| crystal | symmetry | functional | result |
|---|---|---|---|
| monoclinic NiCo2Ca4C5 | C2/m, No. 12 | r2SCAN | field gradient Vzz (Co) -11.5 ×10²¹ V/m²; field gradient's asymmetry (Co) 0.06; quadrupole coupling size (Co) 117 MHz; highest NQR line (Co) 25.0 MHz; field gradient Vzz (Ni) 6.16 ×10²¹ V/m²; field gradient's asymmetry (Ni) 0.13 |
| Ac2AlVO6 | C2/m | r2SCAN+U | field gradient Vzz (V) -7.84 ×10²¹ V/m²; field gradient's asymmetry (V) 0.01; quadrupole coupling size (V) 9.86 MHz; highest NQR line (V) 2.11 MHz |
| tetragonal Zn3Cu2V | P4/mmm, No. 123 | r2SCAN | field gradient Vzz (V) 0.14 ×10²¹ V/m²; field gradient's asymmetry (V) 0.00; quadrupole coupling size (V) 0.176 MHz; highest NQR line (V) 0.038 MHz; field gradient Vzz (Cu) 1.82 ×10²¹ V/m²; field gradient's asymmetry (Cu) 0.00 |
| LaCe2Pd4Si4 | Immm | r2SCAN | field gradient Vzz (La) -3.19 ×10²¹ V/m²; field gradient's asymmetry (La) 0.63; quadrupole coupling size (La) 15.9 MHz; highest NQR line (La) 3.26 MHz |
| HfMn4P2 | P42/mnm | r2SCAN | field gradient Vzz (Hf) 4.57 ×10²¹ V/m²; field gradient's asymmetry (Hf) 0.16; quadrupole coupling size (Hf) 372 MHz; highest NQR line (Hf) 79.5 MHz; field gradient Vzz (Mn) -3.29 ×10²¹ V/m²; field gradient's asymmetry (Mn) 0.16 |
| monoclinic SrNa2I2Br2 | C2/m, No. 12 | r2SCAN+rVV10 | field gradient Vzz (Br) -7.90 ×10²¹ V/m²; field gradient's asymmetry (Br) 0.03; quadrupole coupling size (Br) 58.9 MHz; highest NQR line (Br) 29.5 MHz |
| UH8C14O6 | C2/m | r2SCAN+rVV10 | field gradient Vzz (U) 103 ×10²¹ V/m²; field gradient's asymmetry (U) 0.25 |
| monoclinic NdLa2Rb3S6 | C2/m, No. 12 | r2SCAN+rVV10 | field gradient Vzz (La) 6.08 ×10²¹ V/m²; field gradient's asymmetry (La) 0.00; quadrupole coupling size (La) 30.3 MHz; highest NQR line (La) 6.49 MHz |
| triclinic C18H18Cl2N2O2 | P-1, No. 2 | r2SCAN+rVV10 | field gradient Vzz (O) 14.5 ×10²¹ V/m²; field gradient's asymmetry (O) 0.64; quadrupole coupling size (O) 8.99 MHz; highest NQR line (O) 2.52 MHz; field gradient Vzz (N) -8.10 ×10²¹ V/m²; field gradient's asymmetry (N) 0.25 |
| monoclinic ZrRb3Se3 | C2/m, No. 12 | r2SCAN+rVV10 | field gradient Vzz (Zr) -8.98 ×10²¹ V/m²; field gradient's asymmetry (Zr) 0.71; quadrupole coupling size (Zr) 38.2 MHz; highest NQR line (Zr) 10.6 MHz |
| triclinic C13H12F3IN2 | P-1, No. 2 | r2SCAN+rVV10 | field gradient Vzz (I) 124 ×10²¹ V/m²; field gradient's asymmetry (I) 0.10; quadrupole coupling size (I) 2069 MHz; highest NQR line (I) 620 MHz |
| trigonal Y2Se | P-3m1, No. 164 | r2SCAN+rVV10 | field gradient Vzz (Y) -1.45 ×10²¹ V/m²; field gradient's asymmetry (Y) 0.00; field gradient Vzz (Se) 2.02 ×10²¹ V/m²; field gradient's asymmetry (Se) 0.00 |
| tetragonal InPt4La2Ge3 | P-4m2, No. 115 | r2SCAN | field gradient Vzz (La) 5.37 ×10²¹ V/m²; field gradient's asymmetry (La) 0.56; quadrupole coupling size (La) 26.8 MHz; highest NQR line (La) 5.55 MHz; field gradient Vzz (In) -9.74 ×10²¹ V/m²; field gradient's asymmetry (In) 0.00 |
| tetragonal CoMo4V5 | P4/mmm, No. 123 | r2SCAN | field gradient Vzz (Co) -3.12 ×10²¹ V/m²; field gradient's asymmetry (Co) 0.00; quadrupole coupling size (Co) 31.6 MHz; highest NQR line (Co) 6.78 MHz |
| 2H-MoSe2 | - | r2SCAN+rVV10 | field gradient Vzz (Mo) -7.13 ×10²¹ V/m²; field gradient's asymmetry (Mo) 0.00; quadrupole coupling size (Mo) 3.79 MHz; highest NQR line (Mo) 1.14 MHz; field gradient Vzz (Se) -10.7 ×10²¹ V/m²; field gradient's asymmetry (Se) 0.00 |
| tetragonal InAuLa6 | I4/mmm, No. 139 | r2SCAN | field gradient Vzz (In) -6.32 ×10²¹ V/m²; field gradient's asymmetry (In) 0.00; quadrupole coupling size (In) 118 MHz; highest NQR line (In) 19.7 MHz |
| monoclinic ZrAgLiSe3 | P21/m, No. 11 | r2SCAN | field gradient Vzz (Li) 0.113 ×10²¹ V/m²; field gradient's asymmetry (Li) 0.12; quadrupole coupling size (Li) 0.110 MHz; highest NQR line (Li) 0.055 MHz; field gradient Vzz (Ag) -4.57 ×10²¹ V/m²; field gradient's asymmetry (Ag) 0.56 |
| orthorhombic SnRh2Sr2 | Fdd2, No. 43 | r2SCAN | field gradient Vzz (Sn) -14.9 ×10²¹ V/m²; field gradient's asymmetry (Sn) 0.02 |
| orthorhombic Zn6Cu6Ca | Immm, No. 71 | r2SCAN | field gradient Vzz (Ca) 1.22 ×10²¹ V/m²; field gradient's asymmetry (Ca) 0.05; quadrupole coupling size (Ca) 1.20 MHz; highest NQR line (Ca) 0.258 MHz |
| tetragonal Al4Co5Sc | P4/mmm, No. 123 | r2SCAN | field gradient Vzz (Sc) -2.24 ×10²¹ V/m²; field gradient's asymmetry (Sc) 0.54; quadrupole coupling size (Sc) 11.9 MHz; highest NQR line (Sc) 2.47 MHz |
| monoclinic Pu2LiNaBr8 | P2/m, No. 10 | r2SCAN+U | field gradient Vzz (Na) 0.54 ×10²¹ V/m²; field gradient's asymmetry (Na) 0.78; quadrupole coupling size (Na) 1.35 MHz; highest NQR line (Na) 0.739 MHz; field gradient Vzz (Li) 0.089 ×10²¹ V/m²; field gradient's asymmetry (Li) 0.06 |
| orthorhombic Mn3SiC | Cmcm, No. 63 | r2SCAN | field gradient Vzz (Si) 2.78 ×10²¹ V/m²; field gradient's asymmetry (Si) 0.63; field gradient Vzz (C) -0.69 ×10²¹ V/m²; field gradient's asymmetry (C) 0.44 |
| rhombohedral HoCsS2 | R-3m, No. 166 | r2SCAN+rVV10 | field gradient Vzz (Cs) -18.5 ×10²¹ V/m²; field gradient's asymmetry (Cs) 0.00; quadrupole coupling size (Cs) 1.53 MHz; highest NQR line (Cs) 0.328 MHz; field gradient Vzz (S) -0.28 ×10²¹ V/m²; field gradient's asymmetry (S) 0.00 |
| orthorhombic VSc3C3 | Cmcm, No. 63 | r2SCAN | field gradient Vzz (V) -12.6 ×10²¹ V/m²; field gradient's asymmetry (V) 0.86; quadrupole coupling size (V) 15.9 MHz; highest NQR line (V) 3.13 MHz |